DFT results

PBEsol ΔSCF on r2SCAN+rVV10 geometries predicts that a C atom (bonded to H and 3 F) of intact adsorbed CHF3 on F/a-Al<sub>2</sub>O<sub>3</sub> at 7.2 F atoms nm⁻² (adsorbed at a surface density of 0.90 × 10¹⁴ per cm²) (remark: not checked against measurements; one small patch, and a learned potential made the glass; the surface is metastable, as it has a lower form; less sure, as electrons probably drifted into a level that the hole pulls down) has a core-level C 1s binding-energy shift (relative to C bonded to H and 3 F in gaseous CHF3) of 0.12 eV.
r2SCAN+rVV10 predicts that MoOCl<sub>4</sub>(ads) on bare cubic-phase TaN(100), distorted (molecular adsorption, coverage 0.65 nm⁻²) (remark: partly dissociated, with a bond stretched by over 18%; the thin slab distorts; the surface is metastable, as it has a lower form; at best metastable, as a reacted form is lower in r2SCAN+rVV10) has a shortest bond from adsorbate Mo to surface Ta of 2.74 Å, a shortest bond from adsorbate Cl to surface Ta of 2.40 Å, a shortest bond from adsorbate Mo to surface N of 2.22 Å, a shortest bond from adsorbate O to surface Ta of 1.85 Å, a largest change in Mo-O bond length on adsorption of 0.370 Å and a largest change in Mo-Cl bond length on adsorption of 0.272 Å.
CCSD(T)//ωB97X-D3(BJ) gives electron-impact ion-pair formation from gas-phase MgFCl giving MgCl⁺ and F⁻ (remark: not checked against measurements) a thermochemical threshold energy at 0 K of 10.40 eV.
HISS gives hydrogen at an interstitial site in wurtzite aluminum nitride (total magnetization (μB): 0 for q = +1, 1 for q = 0, metastable minimum for q = +1) (remark: one charge is never the lowest (negative U); from an extrapolated curve; such values missed their lab check) a relaxation energy (charge 0, from the geometry of charge +1) of 2.59 eV.
GGA-PBEsol predicts that polar Pca2₁ HfO<sub>2</sub> containing Sr on 3.12% of cation sites together with compensating O-site vacancies on 1.56% of O sites (biaxially strained (+2%) (111) film, one Hf<sub>31</sub>SrO<sub>63</sub> special quasi-random supercell, monodomain state, direction 1 the long axis and direction 3 the polar axis, with P measured from fluorite) (remark: not checked against measurements) has a piezoelectric constant e33 of -1.30 C/m², a piezoelectric constant e31 of -2.23 C/m², a piezoelectric constant e32 of -1.64 C/m², a piezoelectric constant e15 of -0.45 C/m² and a piezoelectric constant e24 of 0.56 C/m².
HSE06 (partly with r2SCAN force constants) + T-matrix and Boltzmann transport gives molybdenum on the gallium site in zinc blende gallium phosphide (F-43m) (q = +1, S = 2/2, without phonon–carrier scattering, n<sub>def</sub> = 1×10²⁰ cm⁻³) (remark: the same calculation in r2SCAN missed its lab check on dopants that give free carriers; the defect's scattering is probably a little low; leaves out scattering by the defect's spin or reorientation; from a small supercell, whose images affect the defect strongly) a lattice thermal conductivity at 200 K of 94.2 W/(m K), a lattice thermal conductivity at 400 K of 50.5 W/(m K) and a lattice thermal conductivity at 600 K of 34.5 W/(m K).
HSE predicts that Y on Hf's site in HfZrO4 (Pc) (net spin 1 μB at charge 0 and 0 μB at charge -1) (remark: the same atoms are lower as another defect; the host itself traps this carrier about as well) has a transition level above valence band (0/-1) of 0.62 eV and a transition level below conduction band (0/-1) of 5.00 eV.
rev-vdW-DF2 predicts that the reaction cyclo[CH2CH2CH2CH2CH]* → cyclo[CH2CH2CH2CHCH]* + H* on Si-terminated C49-TiSi2(021) (axes a < c < b) (remark: the barrier may be too low, as DFT didn't follow the whole path) has a C-H distance in the transition state (breaking bond) of 1.85 Å, a magnitude of the transition state's imaginary frequency (rigid slab) of 433 cm-1, a net Bader charge on the adsorbate in the transition state of -1.37 e and a zero-point correction to the forward barrier of -0.18 eV.